Simulation summary

At the r²SCAN+rVV10 level, the reaction O-H* + Hf(NMe2)4 → O-Hf(NMe2)3* + HNMe2 (Hf(NMe2)4 = tetrakis(dimethylamido)hafnium) at a full inhibitor layer of (dimethylamino)trimethylsilane (bound by SiMe3(NMe2) + H* → SiC3H9* + C2H7N; 3.4 per nm²), less one molecule per cell, on amorphous TiO2 with 4.1 OH/nm² (cell footprint 1.46 nm²) (remark: one patch of a glass that a learned potential made) shows a transition-state H–N distance (reacting atoms) of 1.47 Å, a transition-state Hf–O distance (reacting atoms) of 3.07 Å, a transition-state O–H distance (reacting atoms) of 1.08 Å and a transition-state Hf–N distance (reacting atoms) of 2.14 Å.